Simulation summary

Within SevenNet-l3i5 (machine-learned potential), Ag2MnPbTe4 (No. 121) is found to have a bulk modulus B0 of 32 GPa. Within PBEsol, PdPtBr6 (R-3) is found to have a bulk modulus B0 of 39 GPa. Within PBEsol, In2PbBr2I2 (No. 12) is found to have a bulk modulus B0 of 17 GPa. Within r²SCAN, Ta3Rh (No. 223) is found to have a bulk modulus B0 of 238 GPa. HfZnNiAl (F-43m) was studied in PBEsol, where its bulk modulus B0 equals 146 GPa. Within PET-OMat-S (machine-learned potential), W2IrPt (No. 65) is found to have a bulk modulus B0 of 303 GPa. K5AgO2S (No. 123) was studied in SevenNet-l3i5 (machine-learned potential), where its bulk modulus B0 equals 24 GPa. Within HSE06, AuCu4Ag (No. 216) is found to have a bulk modulus B0 of 118 GPa.